Computed values

r2SCAN+SOC run on tetragonal Ta2RuPt [I4/mmm], point defect V_Ta^0, 32-atom cell, from the pure elements (remark: doubtful: it includes the strain energy of another functional's geometry) finished: formation energy E_f = 2.39 eV
r2SCAN run on orthorhombic CaNbO3 [Pnma], (001) surface, 10.9 Å film finished: D(E) averaged from about 0.2 eV below to about 0.2 eV above EF = 0.350 states/eV per atom
r2SCAN run on cubic ordered Ba0.5Ca0.5Au [Fm-3m], (110) surface, 8.0 Å film finished: calculated Eg = 0.00 eV
r2SCAN run on orthorhombic ZnCd2Te3 [Cmc21] finished: formation energy from the elements = -0.56 eV atom⁻¹
PBEsol run on orthorhombic silver aluminum oxide (AgAlO2) [Pna21], point defect Pb_Ag, 1 in 8 finished: substitution energy = -0.61 eV
SevenNet-l3i5 (machine-learned potential) run on orthorhombic Ta8In2SnPbC4 [Imm2] finished: aggregate shear-wave velocity VS = 1.843 km s⁻¹, Debye temperature from elastic constants = 245.4 K
PBEsol run on PuAs [Fm-3m] finished: magnetization M = 2.49 μB/atom; vs experiment: saturation moment per atom 0.175 μB (NaCl type, extrapolated to 0 K)
r2SCAN run on Co2PdSi2 [P4/mbm], (100) surface, 13.2 Å film (remark: doubtful: the cells may be in different spin or electronic states, so their differences needn't come from the stated change) finished: D(E) averaged from about 0.2 eV below to about 0.2 eV above EF = 0.622 states/eV per atom